{"formula": "gas-phase dissociative electron attachment e⁻ + GaPhCl2 → GaCl2 + Ph⁻", "xc": "B2GP-PLYP-D3(BJ)//ωB97X-D3(BJ)", "remark": "not checked against measurements", "thermodynamic threshold (T = 0 K) [eV]": 2.71}
{"formula": "gas-phase dissociative ionization e⁻ + MoO(NMe2) → MoO⁺ + NMe2 + 2 e⁻", "xc": "B2GP-PLYP-D3(BJ)//ωB97X-D3(BJ)", "remark": "not checked against measurements; a ground state's spin is unsure", "thermodynamic threshold (T = 0 K) [eV]": 11.17}
{"formula": "gas-phase dissociative ionization e⁻ + TaMeCl → TaMe + Cl⁺ + 2 e⁻", "xc": "PBE0-D3(BJ)//ωB97X-D3(BJ)", "remark": "not checked against measurements; a ground state's spin is unsure", "thermodynamic threshold (T = 0 K) [eV]": 17.97}
{"formula": "AlCl₂⁺ + Br + 2e⁻ channel in electron ionization of gaseous AlCl₂Br", "xc": "r2SCAN-D4//ωB97X-D3(BJ)", "remark": "not checked against measurements", "thermodynamic threshold (T = 0 K) [eV]": 12.15}
{"formula": "dipolar dissociation (DD) channel e⁻ + SnHCl₂ → H⁻ + [SnCl₂]⁺ + e⁻ (gas phase)", "xc": "PBE0-D3(BJ)//ωB97X-D3(BJ)", "remark": "not checked against measurements", "thermodynamic threshold (T = 0 K) [eV]": 10.29}
{"formula": "CHFBr⁻ + I dissociation channel of electron attachment to an isolated CHFBrI molecule", "xc": "CCSD(T)//ωB97X-D3(BJ)", "remark": "not checked against measurements", "thermodynamic threshold (T = 0 K) [eV]": 0.68}
{"formula": "BO⁻ formation through loss of neutral OH in DEA to gaseous BO(OH)", "xc": "CCSD(T)//ωB97X-D3(BJ)", "remark": "not checked against measurements", "thermodynamic threshold (T = 0 K) [eV]": 3.53}
{"formula": "TeO₂⁻ + O dissociation channel of electron attachment to an isolated TeO₃ molecule", "xc": "ωB97M-V//ωB97X-D3(BJ)", "remark": "not checked against measurements; unsure, as CCSD(T) disagrees", "thermodynamic threshold (T = 0 K) [eV]": -0.62}
{"formula": "gas-phase dissociative electron attachment e⁻ + InMeBr2 → InBr2⁻ + CH3", "xc": "ωB97M-V//ωB97X-D3(BJ)", "remark": "not checked against measurements", "thermodynamic threshold (T = 0 K) [eV]": -0.67}
{"formula": "gas-phase DEA pathway from Bi(SiH₃)₂ to the fragment anion SiH₃⁻ and its neutral counterpart Bi(SiH₃)", "xc": "ωB97M-V//ωB97X-D3(BJ)", "remark": "not checked against measurements", "thermodynamic threshold (T = 0 K) [eV]": 0.59}
{"formula": "the gas-phase dissociative ionization e⁻ + NiCp2 → NiCp + Cp⁺ + 2 e⁻", "xc": "r2SCAN-D4//ωB97X-D3(BJ)", "remark": "not checked against measurements", "thermodynamic threshold (T = 0 K) [eV]": 12.00}
{"formula": "gas-phase dissociative ionization e⁻ + MnCp(OH) → Mn(OH)⁺ + Cp + 2 e⁻", "xc": "PBE0-D3(BJ)//ωB97X-D3(BJ)", "remark": "not checked against measurements", "thermodynamic threshold (T = 0 K) [eV]": 10.66}
{"formula": "gas-phase dissociative ionization e⁻ + Mo(NtBu)(NH2)2 → Mo(NtBu)(NH2) + NH2⁺ + 2 e⁻", "xc": "ωB97M-V//ωB97X-D3(BJ)", "remark": "not checked against measurements; a ground state's spin is unsure", "thermodynamic threshold (T = 0 K) [eV]": 14.60}
{"formula": "LaBr₂⁺ + Br + 2e⁻ channel in electron ionization of gaseous LaBr₃", "xc": "B2GP-PLYP-D3(BJ)//ωB97X-D3(BJ)", "remark": "not checked against measurements", "thermodynamic threshold (T = 0 K) [eV]": 10.57}
{"formula": "gas-phase ion-pair formation e⁻ + Al(SiMe3)Cl → Al(SiMe3)⁺ + Cl⁻ + e⁻", "xc": "CCSD(T)//ωB97X-D3(BJ)", "remark": "not checked against measurements", "thermodynamic threshold (T = 0 K) [eV]": 7.08}
{"formula": "gas-phase dissociative electron attachment e⁻ + SiF(NMe2) → SiF + NMe2⁻", "xc": "ωB97M-V//ωB97X-D3(BJ)", "remark": "not checked against measurements", "thermodynamic threshold (T = 0 K) [eV]": 3.74}